{"compound": "bare amorphous Al2O3", "system": "reacted HfCl4 (split into Cl3Hf (on Al and O) and Cl (on Al)), coverage 0.90 per nm²", "method": "r²SCAN on r²SCAN+rVV10 geometries", "remark": "one small patch, and a learned potential made the glass; other products may be lower", "vacuum level with the adsorbate relative to that of the adsorbate-free surface [eV]": -0.02}
{"compound": "bare amorphous InGaZnO4", "system": "surface In atom (bonded to 6 O; 3.7 Å below the adsorbate-free surface's top heavy atom) beside reacted InEt3 (split into C4H10In (on O) and C2H5 (on In)), coverage 0.86 per nm²", "method": "r²SCAN ΔSCF on r²SCAN+rVV10 geometries", "remark": "its lab check passed, but had no case like this; one small patch, and a learned potential made the glass; other products may be lower", "XPS chemical shift of In 3d5/2 from the substrate component [eV]": 0.10, "initial-state contribution to the In 3d5/2 core-level shift relative to the substrate peak [eV]": 0.16, "core-hole screening contribution to the In 3d5/2 BE shift relative to the substrate signal [eV]": -0.06}
{"compound": "gas-phase dissociative electron attachment e⁻ + Ti(MeCp)Cl3 → Ti(MeCp)Cl2 + Cl⁻", "method": "r²SCAN-D4//ωB97X-D3(BJ)", "remark": "not checked against measurements", "thermodynamic energy threshold E_thr at 0 K [eV]": 0.32}
{"compound": "reaction SiH3N(CH3)2* → N(CH3)2* + SiH3* on Ru/Si-terminated CsCl-type RuSi(110)", "method": "optB88-vdW//rev-vdW-DF2", "remark": "not checked against measurements", "energy of reaction with all species adsorbed separately [eV]": 0.55}